First-principles data

When the vacancy–yttrium complex (V_N–Y_Al) in wurtzite aluminum nitride (charge -2, spin 1/2, about Cs symmetry, nucleus: N with 4 Al at 1.84 to 1.97 Å, 3.73 Å from the atom with the most spin, mean of 2 alike) is calculated with DFT-HSE06, the atomic p spin population ρ_p (PAW sphere) is 0.004 electrons.
We ran DFT-r2SCAN on an O atom (bonded to 2 In and 2 Zn; 3.02 Å from the defect) at interstitial H (charge -1; as H on metal; nearest metals In at 1.8 Å, Zn at 1.9 Å, In at 2.8 Å, Zn at 2.9 Å and In at 2.9 Å) in amorphous InZnO_x (In/Zn = 5/1) (remark: not checked against measurements; a learned potential made the glass; usually not the lowest form at this charge; without the cell's charged background, about 0.2 eV higher per unit of positive charge; with the core hole its sign may differ) and found that its initial-state O 1s core-level binding energy shift relative to the O average in the defect-free film is -0.09 eV and its initial-state O 1s core-level binding energy shift relative to the same atom in the defect-free structure is 0.04 eV.